DFT results

Ti2CN (Pmma) by r2SCAN meta-GGA → average volume per atom 9.8 A^3/atom
MgHg$_2$Cd$_8$RuS$_{12}$ (P1, #1) by r2SCAN+rVV10 → average volume per atom 24.6 A^3/atom
NiGe(OH)6 (P21) by r2SCANh → average volume per atom 7.1 A^3/atom
Mo36N19 (C2/m) by r2SCAN meta-GGA → average volume per atom 11.9 A^3/atom